We ran DFT (r2SCAN) on the Li-vacancy pair (Li(Zn)–Vac(In)) in InGaZnO4 (P2/m) (ordered cation arrangement, at the In site with 6 O nearest neighbours, mean distance 2.19 Å, net magnetization 2 μB in charge state 0 and 1 μB in charge state -1) (remark: the same atoms are lower as another defect; such values missed their lab check) and found that its effective vibrational energy ħΩ of the charge 0 state along the 0/-1 configuration coordinate is 22 meV, its Franck–Condon energy E_FC in final charge state -1, from the ground-state geometry of initial charge state 0 is 0.59 eV, its Huang-Rhys parameter for charge state -1, from the relaxed geometry of charge state 0 is 14, its effective vibrational energy ħΩ of the charge -1 state along the 0/-1 configuration coordinate is 31 meV and its luminescence band width at 0 K for capture of an electron by the defect with charge 0 is 0.42 eV.